Simulation summary

Within HSE06, a V_{F} center in As2BaF12 (P1) (at (0.89, 0.35, 0.21), Wyckoff 1a) is found to have a transition level above valence band (+1/0) of 4.48 eV, a transition level below conduction band (+1/0) of 3.57 eV, a transition level above valence band (0/-1) of 5.04 eV and a transition level below conduction band (0/-1) of 3.02 eV.